First-principles data

ML NbOBr2 (structure type: NbOI2), ε = +2% along the M–O chain direction, halogen-bridged axis held fixed, relaxed from a polar initial structure; r2SCAN+rVV10 (remark: not checked against measurements); lattice constant along the metal-oxygen chain axis: 3.947 Å; lattice constant along the halogen-bridged axis: 6.999 Å; thickness between its outer atomic planes: 4.19 Å; metal dimerization (long minus short metal-metal distance across the halogen bridges): 0.994 Å; in-plane 2D polarization: 188 pC/m; effective charge of a metal atom over its polar displacement: 9.1 e